According to DFT-HSE06, Sr2SnPbSi (Pm) (+2.4% biaxial strain in the (010) plane) has a volume of 33 Å^3/atom.
According to DFT-r2SCAN, Cu2InYTe4 (P2/m) (remark: without LO-TO splitting) has a highest phonon wavenumber at q = 0 (without LO–TO splitting) of 178 1/cm.
According to DFT-HSE06, beta1-Ni3Si (+4.5% shear strain between [110] and [001]) has a lowest zone-centre optic mode frequency (negative when imaginary) of 182.9 1/cm.
According to DFT-HSE06, AuAsO2 (P21/m) (+1.6% biaxial strain in the (001) plane) has a theoretical minimum direct band gap of 2.778 eV.